Computed values

compound; symmetry; method; formation energy per atom [eV/atom]
VRuSrO6; P3, No. 143; r2SCAN; -2.19
Pt5Ni; Cmmm, No. 65; r2SCAN; -0.03
CrLi2S3; C2/c, No. 15; r2SCAN; -1.13
Cu6Pd2Ni; C2/m, No. 12; r2SCAN; -0.05